r²SCAN molecular dynamics gives the recoil ejection of SiCl from the surface of reconstructed NH2- and NH-terminated amorphous Si3N4 surface with 0.9 HCl/nm² added (one run with SiCl recoiling as a unit at an initial 31.97 eV along the outward normal, bound to the surface by 3 Si–N bonds, its Si starting 2.31 Å below the uppermost atom, 1.16 nm² supercell at 0 K) (remark: a learned potential made the glass) a potential energy gain after 44.96 fs of 15.05 eV and a potential energy gain after 52.57 fs of 15.71 eV. r²SCAN molecular dynamics gives one impact of a neutral 25 eV Ar atom on α-cristobalite SiO2(101) with 2.4 OSiMe3 and 2.4 OH per nm² (incident along the normal, on a line that passes 1.79 Å from H 0.4 Å above the top and 1.19 Å from H 0.1 Å below the top, slab at 0 K, depths below the host's highest atom, negative above it) (remark: the total energy wasn't well conserved; one trajectory, not a mean) a potential energy gain after 38.1 fs of 2.51 eV, a potential energy gain after 44.5 fs of 2.93 eV, a potential energy gain after 61.5 fs of 13.89 eV, a potential energy gain after 83.7 fs of 15.12 eV, a potential energy gain after 158.7 fs of 13.85 eV and a potential energy gain after 259.2 fs of 9.31 eV. r²SCAN molecular dynamics gives the recoil ejection of F from the surface of a-HfO2 with each replaced O exchanged for 2 F, 0.8 per nm², starting from the bare surface (single recoil event of 9.467 eV, F knocked outward at 0° to the surface normal, starting 0.57 Å below the highest atom, 2 F-Hf bonds to the substrate, 1.19 nm² supercell at 0 K) (remark: the fragment may still share charge with the slab where its flight was stopped; a learned potential made the glass) a potential energy gain after 5.58 fs of 0.86 eV, a potential energy gain after 11.57 fs of 2.29 eV, a potential energy gain after 17.05 fs of 3.38 eV, a potential energy gain after 24.31 fs of 4.47 eV, a potential energy gain after 32.37 fs of 5.31 eV and a potential energy gain after 41.22 fs of 5.88 eV. r²SCAN molecular dynamics gives one impact of a neutral 25 eV Ne atom on Cl/Si0.5Ge0.5(100)-(2×1) at a coverage of 1 Cl per dimer atom (perpendicular incidence, target point 0.1 Å from the highest Si, line 0.64 Å from Cl lying 1.9 Å above the top and 0.10 Å from Si lying at the top, substrate at 0 K, depth zero at the host's highest atom and negative above it) (remark: one trajectory, not a mean) a potential energy gain after 0.8 fs of 0.01 eV, a potential energy gain after 5 fs of 0.14 eV, a potential energy gain after 9.3 fs of 1.81 eV, a potential energy gain after 14 fs of 10.64 eV, a potential energy gain after 16.5 fs of 13.34 eV and a potential energy gain after 22.2 fs of 4.40 eV. r²SCAN molecular dynamics predicts that one impact of a neutral 50 eV Ar atom on bare W(110) surface (incidence angle 55° from the surface normal, impact parameters 1.28 and 1.59 Å to two top-layer W atoms, slab at 0 K, depth measured from the topmost host atom, positive inward) (remark: one trajectory, not a mean) has a potential energy gain after 26 fs of 2.27 eV, a potential energy gain after 30.4 fs of 8.76 eV, a potential energy gain after 33.3 fs of 13.79 eV, a potential energy gain after 44.7 fs of 4.24 eV, a potential energy gain after 62.7 fs of 3.12 eV and a potential energy gain after 84.8 fs of 3.07 eV. r²SCAN molecular dynamics predicts that one impact of a neutral 50 eV Ar atom on (100)-oriented Si slab with a 2×1 reconstruction and every dimer atom singly terminated by F (perpendicular incidence, target point 0.1 Å from the highest Si, line 0.59 Å from F lying 1.5 Å above the top and 0.10 Å from Si lying at the top, substrate at 0 K, depth zero at the host's highest atom and negative above it) (remark: one trajectory, not a mean) has a potential energy gain after 0.8 fs of -0.01 eV, a potential energy gain after 5 fs of 0.13 eV, a potential energy gain after 9.2 fs of 1.86 eV, a potential energy gain after 13.6 fs of 11.10 eV, a potential energy gain after 16.7 fs of 15.78 eV and a potential energy gain after 19.1 fs of 12.52 eV. r²SCAN molecular dynamics predicts that one impact of a neutral 15 eV Ar atom on Mo(110) + 0.5 ML O (3-fold hollow, 2×1) (incident along the normal, on a line that passes 0.97 Å from Mo 0.1 Å below the top and 1.70 Å from Mo at the top, slab at 0 K, depths below the host's highest atom, negative above it) (remark: one trajectory, not a mean) has a potential energy gain after 162.9 fs of 5.08 eV and a potential energy gain after 288.9 fs of 4.62 eV.